## M-phase (P21/c) HfO2 (001) film with 6 layers of metal ions and vacuum on both sides, at +3% biaxial strain, bare
one-shot HSE06 on r2SCAN+rVV10 orbitals and geometries results
remark: this method missed its lab check; the k-mesh can miss a band edge
ionisation potential from the bulk valence band maximum averaged over the two faces: 8.29 eV

## freestanding (011)-oriented nonpolar Pbcn Hf0.5Zr0.5O2 thin film with a thickness of 5 cation layers, indexed on a 4.9 × 5.7 × 5.2 Å cell, Hf and Zr in alternate planes, bare
HSE06 on r2SCAN+rVV10 geometries results
remark: not checked against measurements; it may have no barrier to the lower form; only metastable; the k-mesh can miss a band edge
ionization potential (IP) at the face with the higher vacuum level: 7.45 eV
ionization potential (IP) at the face with the lower vacuum level: 7.15 eV
electron affinity (E_vac − EC), higher-E_vac face: 2.00 eV
E_vac − E_CBM on the side where the vacuum level is lower: 1.70 eV
theoretical band gap Eg (counting any surface states): 5.5 eV

## a free-standing (010) film of 6 cation layers cut from polar orthorhombic (Pca21) ZrO2, polar axis c, with 3 H2O taken up on each face per 27 Å² cell
one-shot HSE06 on r2SCAN+rVV10 orbitals and geometries results
remark: not checked against measurements; some molecules are loosely bound and turn easily; sensitive to the arrangement of H; the k-mesh can miss a band edge
mean IE of the two faces: 7.17 eV
electron affinity referenced to the mean vacuum level of the two surfaces: 1.46 eV
theoretical band gap Eg (counting any surface states): 5.7 eV